the gas-phase unimolecular decomposition of the CoBr(CO)<sub>3</sub> cation to Co(CO)<sub>3</sub> + Br⁺ was studied in ωB97M-V//ωB97X-D3(BJ) (remark: not checked against measurements; a ground state's spin is unsure), where its dissociation energy D_0 equals 6.36 eV.

interstitial H near the interface of amorphous SiO2 on amorphous InGaZnO4 (model 2) (0.9 Å into the amorphous SiO2 from interface 2, bonded to 1 O at charge +1, bonded to 1 Zn at charge -1) was studied in HISS (remark: one site in one model; one charge is only metastable; its depth differs with its charge; the same calculation in HSE06 missed its lab check), where its (+1/0) charge transition level above the VBM of amorphous InGaZnO<sub>4</sub> equals 5.88 eV and its (+1/-1) charge transition level above the VBM of amorphous InGaZnO<sub>4</sub> equals 4.00 eV.

The reaction C-H* + RuO4 → C-(RuO4·H)* at a full inhibitor layer of (dimethylamino)dimethyl(octyl)silane (bound by SiMe2(nOct)(NMe2) + H* → SiC10H23* + C2H7N; 0.7 per nm²) on model SiOCH: methylated a-SiO<sub>2</sub>, 2.8 Si-CH<sub>3</sub> nm⁻², 1.4 OH nm⁻² (1.45 nm² cell) was studied in r2SCAN+rVV10 (remark: not checked against measurements; an unconfirmed saddle; one patch of a glass that a learned potential made; the slab may have a lower form), where its ΔE‡ relative to the separated reactants equals 0.77 eV, its activation barrier relative to the adsorbed state equals 1.21 eV and its E<sub>TS</sub>(inhibited) − E<sub>TS</sub>(uninhibited), each at its best site equals -0.01 eV.

Ge–Sn bond cleavage in GeF<sub>3</sub>-SnH<sub>3</sub> (a cluster model of GeSn) by HF in aqueous solution (3 further explicit waters, etchant at 1 mol/L, associative path) was studied in ωB97M-V/C-PCM//B3LYP-D4 (remark: this method missed its lab check), where its ΔG‡(25 °C, largest rise from reactants or any earlier minimum) equals 189.2 kJ mol⁻¹ and its log10(k<sub>Eyring</sub>/s⁻¹) per bond at 25 °C with 1 mol/L etchant equals -20.3.

Within ωB97M-V//ωB97X-D3(BJ), O-atom loss on electron ionization of gaseous SOCl<sub>2</sub> (products: SCl<sub>2</sub>⁺ + O + 2 e⁻) (remark: not checked against measurements) is found to have a 0 K thermochemical limit for the reaction of 13.74 eV.

An O atom (bonded to 1 In, 1 Ga and 2 Zn; 3.51 Å from the defect) at an O vacancy (charge +2; the missing O was bonded to 1 Ga and 2 Zn; nearest metals Zn at 2.4 Å, Zn at 2.5 Å, Ga at 2.7 Å, In at 2.9 Å and Ga at 3.4 Å) in amorphous indium gallium zinc oxide with an atomic ratio of In:Ga:Zn = 5:1:3 was studied in HSE06 on r2SCAN geometries (remark: such values missed their lab check; a learned potential made the glass), where its C_Q(¹⁷O) equals -4.19 MHz.

Within LAK on r2SCAN geometries, an In atom (neighbours O at 2.07, 2.08, 2.15 and 2.17 Å; nearest metal Zn at 2.91 Å; 4.4 Å from the defect) at an O vacancy (charge +1; the missing O was bonded to 2 In and 1 Ga; nearest metals In at 2.0 Å, In at 2.1 Å, Ga at 2.3 Å, Ga at 3.5 Å and In at 3.8 Å) in amorphous InGaZnO4 (cooled at 270 K/ps) (remark: not checked against measurements; a learned potential made the glass; the isotropic part lacks core polarization; this form is never the stable one in HSE06) is found to have a Fermi contact term for ¹¹⁵In of 161 MHz, a principal value of A(¹¹⁵In) with the smallest magnitude of 158 MHz, a principal ¹¹⁵In hyperfine coupling constant of intermediate magnitude of 159 MHz and a largest-magnitude principal value of the ¹¹⁵In hyperfine tensor of 166 MHz.

Within ωB97M-V//ωB97X-D3(BJ), WF<sub>6</sub> + HI → WF<sub>5</sub>I + HF (gas-phase protonolysis) (remark: this method missed its lab check on transition metals' reaction enthalpies) is found to have a ΔH of reaction at 298 K of 69.9 kJ mol⁻¹, a ΔG<sub>r</sub> at 1 bar and 100 °C of 65.5 kJ mol⁻¹, a ΔG<sub>r</sub> at 1 bar and 200 °C of 64.5 kJ mol⁻¹, a ΔG<sub>r</sub> at 1 bar and 300 °C of 63.6 kJ mol⁻¹ and a ΔG<sub>r</sub> at 1 bar and 400 °C of 62.6 kJ mol⁻¹.

BH(ads) on Cl-precovered Mo(110) with an Cl areal density of 8.9 × 10^14 cm⁻² (1.12 nm² cell) was studied in RPBE//rev-vdW-DF2 (remark: the same calculation in rev-vdW-DF2 missed its lab check on clean surfaces), where its energy of formation from BH<sub>3</sub>(g) and H<sub>2</sub>(g) equals -0.42 eV and its change in E<sub>ads</sub> with respect to the pristine surface (positive = less strongly bound) equals 0.94 eV.

Within transition-state theory on RPBE//r2SCAN+rVV10, the reaction Mo(CO)6 → Mo(CO)5* + CO (neutral ligand's displacement) on β-Si<sub>3</sub>N<sub>4</sub> (0001) surface with NH<sub>2</sub> and NH densities of 6.0 and 6.0 nm⁻², respectively (1.50 nm² cell) (remark: not checked against measurements) is found to have a log10 r (r in s⁻¹ per free site), from the gas phase at 1 Torr and 100 °C of -26.5, a log10 r (r in s⁻¹ per free site), from the gas phase at 1 Torr and 200 °C of -20.7, a log10 r (r in s⁻¹ per free site), from the gas phase at 1 Torr and 300 °C of -16.9 and a log10 r (r in s⁻¹ per free site), from the gas phase at 1 Torr and 400 °C of -14.2.

Within GGA-PBEsol, a rutile TiO<sub>2</sub> supercell (8 formula units) with 1 Al substituting for Ti and 1 F for O (lowest arrangement found, (110) film clamped to the lattice of RuO2, space group Cm, the ideal rutile cell's axes a ≤ b) (remark: the same calculation in PBEsol on the r2SCAN+rVV10 structure missed its lab check) is found to have an electronic dielectric constant along a of 6.47, an ε^∞_bb of 6.47 and an ε<sub>∞</sub> along c of 7.04.

Within PW6B95-D3(BJ)//ωB97X-D3(BJ), the entrance-channel complex of the gas-phase WCl<sub>5</sub> + Si(NH<sub>2</sub>)(OSiH<sub>3</sub>)<sub>3</sub> → W(NH<sub>2</sub>)Cl<sub>4</sub> + SiCl(OSiH<sub>3</sub>)<sub>3</sub> reaction (doublet; second reactant: a molecular model of an amino group on oxide; surface modeled: silicon oxynitride) (remark: not checked against measurements; strong spin-orbit coupling is left out) is found to have a relative enthalpy ΔH at 298 K (isolated reactants taken as zero) of -121.9 kJ mol⁻¹.

the reaction Si2H6* → 2 SiH3* on Sc/Si-terminated ScSi(010) (axes c < a < b) was studied in rev-vdW-DF2 (remark: this method missed its lab check; the barrier may be too low, as DFT didn't follow the whole path; an earlier saddle may be higher; the saddle is mainly another motion than the bond's breaking), where its activation energy from the adsorbed reactant equals 0.52 eV and its energy of the activated complex relative to the reactant in the gas phase equals -1.32 eV.

The removal of one surface atom as H2O(g) on initially clean rutile TiO<sub>2</sub>(110) with 2.6 adsorbed HF molecules per nm² (1.15 nm² cell) was studied in RPBE//r2SCAN+rVV10 (remark: not checked against measurements; a rebuilt layer, which a real surface needn't reach; an upper bound; sensitive to the slab's thickness), where its lowest removal energy found among the sites, with any ligands supplied by the surface equals 0.42 eV.

Nb<sub>Si</sub> in diamond cubic Si (net spin 0 μB at charge +1 and 1 μB at charge 0) was studied in HSE (remark: such values missed their lab check), where its relaxation energy in charge state +1, from the equilibrium geometry of charge state 0 equals 0.35 eV and its relaxation energy in charge state 0, from the equilibrium geometry of charge state +1 equals 0.31 eV.

Within r²SCAN, AlPt<sub>2</sub> in Pmma (r2SCAN structure, axes b < c < a) is found to have a ballistic conductance per unit area across the (001) plane of 0.117 ×10¹⁵ S/m², a ballistic conductance per unit area across the (100) plane of 0.146 ×10¹⁵ S/m², a ballistic conductance per unit area across the (010) plane of 0.162 ×10¹⁵ S/m², a ballistic conductance per unit area across the (110) plane of 0.165 ×10¹⁵ S/m², a ballistic conductance per unit area across the (101) plane of 0.122 ×10¹⁵ S/m² and a ballistic conductance per unit area across the (011) plane of 0.155 ×10¹⁵ S/m².

gaseous NbBr2 (name: niobium dibromide) was studied in r2SCAN-D4//ωB97X-D3(BJ) (remark: not checked against measurements; a ground state's spin is unsure), where its adiabatic electron affinity equals 1.66 eV and its vertical detachment energy (VDE) of the anion equals 1.87 eV.

Within r²SCAN, AlRu in Pm-3m (in compression along [110], other stresses relaxed) (remark: not checked against measurements; run without spin, though a magnetic state lies lower at the highest stress; approximate; only a few wavevectors were tested) is found to have an ideal strength (true stress, limited by phonon instability) of 32.8 GPa and a critical engineering compressive strain ε<sub>c</sub> for the first lattice instability of 10.1 %.

Si-terminated TiSi(210) (lattice constants b < c < a) with adsorbed SiH<sub>2</sub>Br was studied in rev-vdW-DF2, where its net charge of the adsorbed species by Bader analysis equals -0.64 e, its ΔΦ (after minus before adsorption) at one adsorbate per 0.97 nm² equals 0.20 eV and its highest unscaled harmonic adsorbate frequency ω<sub>max</sub> equals 2091 cm^-1.

GaAs in F-43m (in tension along [221], other stresses relaxed) was studied in GGA-PBEsol, where its true stress at 1% tensile strain equals 1.19 GPa, its true stress at 2.5% tensile strain equals 2.89 GPa, its true stress at 5% tensile strain equals 5.48 GPa, its true stress at 7.5% tensile strain equals 7.69 GPa, its true stress at 10% tensile strain equals 9.54 GPa and its true stress at 12.5% tensile strain equals 11.0 GPa.

Within PBE0-D3(BJ)/SMD//B3LYP-D4, the aqueous reaction Si(NH2)2(OSiH3)(NHSiH3) + H3PO4 → SiH3(NH2) + Si(NH2)2(OSiH3)(OP(O)(OH)2) (undissociated molecules at 1 mol/L in pure water, no explicit solvent) (remark: checked against only a few measurements) is found to have a reaction free energy at 25 °C of -58.7 kJ mol⁻¹.

Within r2SCAN+rVV10, the removal of one surface atom as HfBr4(g) on initially clean monoclinic HfO<sub>2</sub>(-111) with 5.3 O per nm² each replaced by 2 Br (1.31 nm² cell) (remark: not checked against measurements; a rebuilt layer, which a real surface needn't reach; an upper bound) is found to have a lowest removal energy found among the sites, with any ligands supplied by the surface of 2.73 eV.

Within r²SCAN, Rh<sub>3</sub>LaB<sub>2</sub> in P6/mmm (r2SCAN structure) is found to have a ρ₀λ product along a (constant mean free path approximation) of 21.7 ×10⁻¹⁶ Ω m², a ρλ along the c axis at constant λ of 5.34 ×10⁻¹⁶ Ω m² and a ρλ product (constant mean free path, from the direction-averaged conductivity) of 10.7 ×10⁻¹⁶ Ω m².

Within HSE06 on r2SCAN geometries, an O atom (neighbours Zn at 1.94 Å (which has 3 O), Ga at 1.95 Å (5 O), Zn at 2.01 Å (4 O), Zn at 2.14 Å (3 O); 1.97 Å from the defect) at an O vacancy holding one H (charge 0; as H on metal; the missing O was bonded to 1 Ga and 3 Zn; nearest metals Zn at 1.7 Å, Zn at 2.0 Å, Ga at 2.2 Å, Zn at 2.3 Å and Ga at 3.3 Å) in amorphous oxide of Ga and Zn in the atomic ratio 1:1 (remark: a learned potential made the glass; this form is never the stable one in HSE06) is found to have a spin-up minus spin-down s-electron count in the atomic PAW sphere of 0.009 electrons and a l = 1 projected spin population in the atom's PAW augmentation sphere of 0.069 electrons.